Calculations on monoclinic Sc6Sb5Te [C2/m, No. 12] with r²SCAN yield a net moment of 0.00 μB per atom.
With r²SCAN, we obtain for CsCl-type YRh a net moment of 0.00 μB per atom.
Calculations on cubic cesium calcium tribromide with r2SCAN+rVV10 yield a net moment of 0.00 μB per atom.
With r²SCAN, we obtain for Ru3IrO8 [Immm] a net moment of 0.04 μB per atom.
With r²SCAN, we obtain for trigonal CaMg2Sb2 [P-3m1, No. 164] a net moment of 0.00 μB per atom.
With r2SCAN+U, we obtain for cubic AcFeO3 [Pm-3m, No. 221] a net moment of 0.00 μB per atom.
With r²SCAN, we obtain for cubic K3Sb [Fm-3m] a net moment of 0.00 μB per atom.
With r²SCAN, we obtain for monoclinic RbAg3Te2 [C2/m, No. 12] a net moment of 0.00 μB per atom.
With HSE, we obtain for triclinic CaAgF5 [P-1, No. 2] (remark: the magnetic order is undecided) a net moment of 0.00 μB per atom.
With r²SCAN, we obtain for cubic Sr3Ni4Zn4 [I-43m, No. 217] a net moment of 0.00 μB per atom.
With r2SCAN+U, we obtain for orthorhombic CsCeMnO3 [Cmcm, No. 63] a net moment of 0.00 μB per atom.
Calculations on triclinic CuNbO3F [P-1, No. 2] with r2SCAN+U yield a net moment of 0.00 μB per atom.
Calculations on orthorhombic Lu3Ru [Pnma, No. 62] with r²SCAN yield a net moment of 0.00 μB per atom.
With r2SCAN+U, we obtain for monoclinic Mn3OF5 [C2/m, No. 12] a net moment of 0.00 μB per atom.
With r²SCAN, we obtain for cubic MgRh2Ge [Fm-3m, No. 225] a net moment of 0.00 μB per atom.
With r2SCAN+U, we obtain for LiNi2GaO4 [Cmmm] a net moment of 0.00 μB per atom.